Calculated properties

crystal; space group; system; method; remark; result
Si2N2O; No. 36; oxygen divacancy, charge -2, atom: N with 3 Si at 1.70 to 1.76 Å, 2.7 Å from the defect; PBEsol ΔSCF on r2SCAN geometries; such values missed their lab check; core-level N 1s binding-energy shift (relative to the perfect crystal) -2.10 eV
the second intermediate in the aqueous cleavage of the Si-C bond of SiF3-CH(SiH3)2 (a cluster model of SiC or SiCO) by OH⁻; -; "3 further explicit waters, etchant at 1 mol/L, associative path; at this point: with the bond broken and a new group on the center"; ωB97M-V/SMD//B3LYP-D4; -; "intrinsic atomic orbital charge on the central Si 2.11 e; intrinsic atomic orbital charge on the leaving C -1.33 e; Si-O Wiberg bond order (new bond) 0.92"
amorphous HfO2 surface with an OH density of 6.7 nm⁻²; -; reaction Hf(NO3)4 → Hf(NO3)3* + NO3*, 10 Pa gas pressure, 1.19 nm² cell; transition-state theory on optB88-vdW//r2SCAN+rVV10; "r2SCAN+rVV10 missed its lab check on sticking probabilities; a higher saddle may lie on the way; a lower, reacted state exists; one patch of a glass that a learned potential made"; "Arrhenius activation energy of the reaction from the adsorbed state (250 °C) 0.30 eV; log10 of the rate constant of the reaction from the adsorbed state in s⁻¹ (250 °C) 10.9; log10 of the reverse rate constant in s⁻¹ (250 °C) 8.1; log10 of the forward rate per site in s⁻¹, ignoring the reverse reaction (250 °C) 4.0"
low-density a-InGaZnO4 model with ρ = 4.75 g·cm⁻³; -; "O atom (bonded to 1 Ga and 2 Zn; 3.37 Å from the defect) at an O vacancy (charge 0; the missing O was bonded to 1 In and 3 Zn; nearest metals Zn at 1.6 Å, In at 1.6 Å, Zn at 2.3 Å, Zn at 3.0 Å and Zn at 3.1 Å)"; HSE06 on r2SCAN geometries; "such values missed their lab check; a learned potential made the glass; includes a lasting rearrangement of the glass"; quadrupole coupling C_Q of ¹⁷O 5.08 MHz
dissociation of HNiPr2 into (CH3)2CHNHCH(CH2)CH3 and H in the gas phase; -; parent molecule: diisopropylamine; r2SCAN-D4//ωB97X-D3(BJ); not checked against measurements; bond dissociation energy at 0 K 4.08 eV
N2O adsorbed on a freestanding MoS2 monolayer with one S vacancy per 16 top-layer S sites; -; coverage 0.72 per nm², reacted: split into N2 (unbound) and O (on Mo), 1 N-O bond opened; r2SCAN+rVV10; "not checked against measurements; other products may be lower"; reactive adsorption energy from the gas (negative if exothermic) -4.88 eV
amorphous In-Ga-Zn oxide (In:Ga:Zn = 4:2:3); -; "O atom (bonded to 1 In, 1 Ga and 2 Zn; 3.08 Å from the defect) at an O vacancy (charge +2; the missing O was bonded to 2 In, 1 Ga and 1 Zn; nearest metals Ga at 2.0 Å, In at 2.1 Å, In at 2.5 Å, Zn at 2.6 Å and Zn at 3.2 Å)"; HSE06 on r2SCAN geometries; "such values missed their lab check; a learned potential made the glass"; quadrupole coupling C_Q of ¹⁷O 3.28 MHz
Nb2C; Pnma; r2SCAN structure, axes b < c < a; r2SCAN + spin-orbit coupling + Boltzmann transport with a constant relaxation time; the same calculation in r2SCAN missed its lab check on Hall coefficients for a constant mean free path; "ordinary weak-field Hall coefficient at 295 K (negative if electron-like) (field along a) -10.0 ×10⁻¹⁰ m³/C; ordinary weak-field Hall coefficient at 295 K (negative if electron-like) (field along b) -56.6 ×10⁻¹⁰ m³/C; ordinary weak-field Hall coefficient at 295 K (negative if electron-like) (field along c) -17.5 ×10⁻¹⁰ m³/C; ordinary weak-field Hall coefficient at 295 K (negative if electron-like) (averaged over directions) -28.1 ×10⁻¹⁰ m³/C"
the reaction CH3C(CH3)N* → CH3CN* + CH3* on N/Ti-terminated TiN(100); -; -; r2SCAN+rVV10//rev-vdW-DF2; not checked against measurements; reaction energy (each species adsorbed separately) 0.77 eV
gas-phase dissociative ionization e⁻ + ZnEtBr → ZnEt⁺ + Br + 2 e⁻; -; -; CCSD(T)//ωB97X-D3(BJ); not checked against measurements; thermochemical threshold energy at 0 K 11.10 eV
lone Mo adatom on the Pb-alloyed Ta(110) surface, with Pb in 25% of top-layer sites; -; -; r2SCAN+rVV10; "not checked against measurements; the adatom is metastable, as it's lower once it enters or rearranges the surface; the added element's arrangement is assumed"; "hopping diffusion barrier in the easiest direction 1.310 eV; barrier for exchange with a surface atom 0.668 eV"
a free-standing (101) film of 6 cation layers cut from tetragonal (P42/nmc) HfO2; -; indexed on a 3.6 × 3.6 × 5.2 Å cell, bare, doped with 2 Sc for Hf and 1 O vacancy per 45 Å² cell, dopants in the second cation layer; one-shot HSE06 on r2SCAN+rVV10 orbitals and geometries; "the same calculation in r2SCAN+rVV10 missed its lab check; the doped film is only metastable; includes the doped film's leaving its phase with the dopants in the middle"; segregation energy from the film's middle (negative if favorable) 0.158 eV per Sc
4H-SiC; -; silver substitutional on silicon, Wyckoff 2b site, 4-fold coordinated by C, mean neighbour distance 1.89 Å; DD-RSH-CAM; -; "zero phonon line (electron capture at charge 0) 1.69 eV; relaxation energy (electron capture at charge 0) 0.24 eV; mean phonon energy (electron capture at charge 0) 83 meV; lower bound on the Huang Rhys factor (electron capture at charge 0) 2.9; classical barrier to nonradiative capture (electron capture at charge 0) 2.15 eV; emission peak if radiative (electron capture at charge 0) 1.45 eV"
CH3NH/ScSi(010) (Sc/Si-terminated, axis convention c < a < b); -; -; rev-vdW-DF2; -; "net Bader charge on the adsorbate -0.72 e; work function change on adsorption (one adsorbate per 1.16 nm²) 0.01 eV; highest harmonic wavenumber of the adsorbate 3319 cm-1"
gaseous Ge(vinyl); -; name: vinylgermanium; r2SCAN-D4//ωB97X-D3(BJ); not checked against measurements; "vertical ionization energy 7.12 eV; adiabatic ionization energy 6.95 eV; vertical electron affinity 1.09 eV; adiabatic electron affinity 1.25 eV; anion vertical detachment energy 1.26 eV"
amorphous 2:1:2 indium-gallium-zinc oxide; -; "O atom (bonded to 2 In and 1 Zn; 2.39 Å from the defect) at interstitial H (charge -1; as H on metal; nearest metals Zn at 1.7 Å, In at 1.8 Å, In at 2.4 Å, In at 3.1 Å and Zn at 3.6 Å)"; DFT (r2SCAN); "not checked against measurements; a learned potential made the glass; usually not the lowest form at this charge; without the cell's charged background, about 0.2 eV higher per unit of positive charge; with the core hole its sign may differ"; "initial-state O 1s binding-energy shift (relative to its element's mean in the defect-free film) -0.75 eV; initial-state O 1s binding-energy shift (relative to the same atom without the defect) -0.11 eV"